According to r2SCAN ΔSCF on r2SCAN+rVV10 geometries, a C atom (in a molecule with no bond to the surface; bonded to 2 H, C and As; one of 3 alike) of intact adsorbed AsEt3 on silanol-terminated SiO$_{2}$ (α-cristobalite, (101) face) with 4.9 single ≡Si–OH sites per nm² (adsorbed at a surface density of 0.61 × 10¹⁴ per cm²) (remark: not checked against measurements) has a core-level C 1s binding-energy shift (relative to C bonded to 2 H, C and As in gaseous AsEt3) of 0.02 eV, an initial-state part of the C 1s shift (relative to C bonded to 2 H, C and As in gaseous AsEt3) of 0.58 eV and a final-state (screening) part of the C 1s shift (relative to C bonded to 2 H, C and As in gaseous AsEt3) of -0.56 eV.
According to r2SCAN+rVV10//rev-vdW-DF2, Al(CH3)3 adsorbed on Rh(111) precovered with 2.5 Me-amd per nm² (1.57 nm² cell, Me-amd: N,N'-dimethylacetamidinate) (remark: the same calculation in rev-vdW-DF2 missed its lab check on clean surfaces; an adsorbed state may be short-lived; the slab's lower magnetic state isn't used) has an E$_{ads}$ (negative if bound) of -2.04 eV.
According to r2SCAN, diffusion of the Si vacancy along the coincidence interface of B20 CoSi(001) with bcc Ta(110) (matched at 6:15 surface cells, rotated by 1°, Ta strained by 2.7% and -3.2%) (remark: this method missed its lab check; an idealized interface; the host has moments that may be an artifact; not relaxed in its magnetic state; r2SCAN probably overstates its magnetism; the interface was relaxed in a higher electronic state) has a segregation energy relative to the same defect in bulk CoSi (negative = favourable) of -1.35 eV.
At the G0W0@ωB97X-D3(BJ)//ωB97X-D3(BJ) level, gaseous In(iPr)2 (name: diisopropylindium) (remark: not checked against measurements) shows a vertical ionization energy from occupied level 13 (counted from the HOMO, degenerate levels as one) of 18.6 eV, a vertical ionization energy from occupied level 14 (counted from the HOMO, degenerate levels as one) of 22.1 eV, a vertical ionization energy from occupied level 15 (counted from the HOMO, degenerate levels as one) of 23.4 eV, a vertical ionization energy from occupied level 16 (counted from the HOMO, degenerate levels as one) of 23.7 eV and a vertical ionization energy from occupied level 17 (counted from the HOMO, degenerate levels as one) of 24.5 eV.
At the r2SCAN level, a Zn atom (bonded to 4 O; 3.89 Å from the defect) at an O vacancy (charge +2; the missing O was bonded to 1 In, 2 Ga and 1 Zn; nearest metals Ga at 2.1 Å, Ga at 2.3 Å, In at 2.7 Å, Ga at 3.0 Å and Zn at 3.0 Å) in amorphous multicomponent oxide with In, Ga and Zn cations in a mole ratio of 2:1:1 (remark: such values missed their lab check; a learned potential made the glass; includes a lasting rearrangement of the glass) shows a ⁶⁷Zn C_Q of 20.8 MHz and an EFG tensor asymmetry of 0.58.
According to RPBE on r2SCAN geometries, a tantalum dopant on a gold site in cubic gold dialuminide (AuAl$_{2}$) (Fm-3m) (remark: not checked against measurements) has a solution energy of Ta relative to bulk Ta and bulk Au of 3.87 eV.
At the DD-PBE0 on HSE06 geometries level, Ti on Ga's site in zinc-blende GaAs (F-43m) (charge -1, spin 1, about Td symmetry, nucleus: As with 4 Ga at 2.44 to 2.45 Å, 6.21 Å from the atom with the most spin, mean of 12 alike) (remark: the isotropic part lacks core polarization) shows a Fermi contact hyperfine constant of ⁷⁵As of 3.19 MHz and a ⁷⁵As anisotropic HFCC (A∥ − A$_{iso}$)/2 of 0.27 MHz.
At the optB88-vdW on rev-vdW-DF2 geometries level, an ordered monolayer of the sulfonic acid C6H6O3S (R-SO3H → RSO3* + H*, R = phenyl, H* on a surface anion) on clean RuO$_{2}$(110) (packing density 2.55 molecules/nm², 1 per supercell) (remark: this kind of calculation missed its lab check; r2SCAN+rVV10's magnetism here may be an artefact; such changes were mostly too negative; noisy by about 0.05 eV; without spin, though the layer may be magnetic) shows a work-function modification Δϕ due to the coating of -0.63 eV.
At the r2SCAN+rVV10 level, a 6-layer stack of WSe2 in AbA BcB AbA BcB CaC BcB stacking (sites lettered from the bottom, anions in capitals) shows a lattice constant a (taken from the isolated layer and kept fixed) of 3.303 Å, a dipole potential step (upper vacuum relative to lower vacuum) of -49.2 mV and a 2D electric polarization along the upward surface normal of -0.436 pC/m.
According to DD-PBE0 on HSE06 geometries, B on C's site next to S on C's site in C (Fd-3m) (charge 0, spin 1/2, about Cs symmetry, nucleus: C with 4 C at 1.53 to 1.56 Å, 2.98 Å from the atom with the most spin, mean of 2 alike) has an A$_{iso}$(¹³C) of 28.7 MHz, an axial component b of the carbon-13 hyperfine tensor (A∥ = a + 2b) of 0.80 MHz and a Voronoi spin population of the atom of 0.007 electrons.
At the harmonic transition-state theory on optB88-vdW//rev-vdW-DF2 level, the reaction Ti(CH3)Cl3* → Ti(CH2)Cl3* + H* on Al-terminated γ-TiAl(110) precovered with 8.8 CH3 per nm² (slab cell with a surface area of 1.37 nm²) (remark: the same calculation in rev-vdW-DF2 missed its lab check on clean surfaces' barriers; the layer has a lower arrangement that the search missed; the surface itself rearranges; the search may have missed a lower arrangement of the layer; may include a further rebuilding of the surface; the layer is metastable; any barrier to entering the layer is left out; only an estimate, as no saddle converged; may be too fast, as any rise to the separated fragments isn't counted) shows a log10 of the reactive sticking coefficient at 300 °C, neglecting site blocking by the layer of -8.9.
According to LAK with a full core hole on r2SCAN geometries, an O atom (neighbours Zn at 1.94 Å (which has 4 O), Zn at 1.96 Å (4 O), Zn at 1.96 Å (4 O), Zn at 2.03 Å (5 O)) in a-InZnO (In:Zn = 1:5) (sample 5, generated by quenching, no defect introduced, smeared by 1 eV, energy axis anchored to the peak position measured for ZnO) (remark: not checked against measurements; a learned potential made the glass) has an O K-edge XANES peak height (absolute cross section, peak 1 of 3) of 1.13 Mb, an absolute height of the 2nd of 3 peaks in the oxygen K-edge absorption spectrum of 1.00 Mb and an absolute height of the 3rd of 3 oxygen K-edge absorption peaks of 0.46 Mb.
According to HSE06 on r2SCAN geometries, a Zn atom (bonded to 4 O; 3.52 Å from the defect) at an O vacancy holding one H (charge +1; as H on metal; the missing O was bonded to 1 Ga and 3 Zn; nearest metals Zn at 1.8 Å, Zn at 1.8 Å, Zn at 2.2 Å, Ga at 2.7 Å and Zn at 3.3 Å) in amorphous multicomponent oxide with In, Ga and Zn cations in a mole ratio of 1:1:2 (remark: such values missed their lab check; a learned potential made the glass; the sign means little, as η is near 1) has a ⁶⁷Zn C_Q of -10.9 MHz.
At the ωB97X-D3(BJ) level, the gas-phase proton-transfer reaction GeH$_{3}$NH$_{2}$ + NH$_{3}$ → GeH$_{2}$(NH$_{2}$)$_{2}$ + H$_{2}$ shows a newly formed Ge–N bond distance in product 1 of 1.83 Å, a MBO of the newly formed Ge–N bond in product 1 of 1.08, a partial atomic charge (Hirshfeld) on Ge in product 1 of 0.40 e, a bond length d_H-H (new bond in product 2) of 0.76 Å and a second-product Mayer bond order for the new H-H bond of 1.00.
At the transition-state theory on r2SCAN+rVV10 with PBEsol's prefactor level, a single Hf adatom on Mo(100) (remark: this method missed its lab check on barriers; probably depends on the cell's size; the slab's magnetism may be an artefact) shows a per-path rate constant for hopping in the lowest-barrier direction at 25 °C of 0.0036 s⁻¹, a per-path rate constant for hopping in the lowest-barrier direction at 100 °C of 3.4 s⁻¹, a per-path rate constant for hopping in the lowest-barrier direction at 250 °C of 8300 s⁻¹ and a per-path rate constant for hopping in the lowest-barrier direction at 400 °C of 630000 s⁻¹.
At the r2SCAN on r2SCAN+rVV10 geometries level, an O atom (bonded to H and C, and to La of the surface; donating an H bond to O) of intact adsorbed HCOOH on hydroxyl-terminated hexagonal La$_{2}$O$_{3}$(0001) with a surface OH density of 10.0 nm⁻² (adsorbed at a surface density of 0.83 × 10¹⁴ per cm²) (remark: one of several forms of this termination; the surface is metastable, as it has a lower form; at best metastable, as a reacted form is lower; a bond of the surface opens) shows a ground-state Bader charge of O of -1.26 e.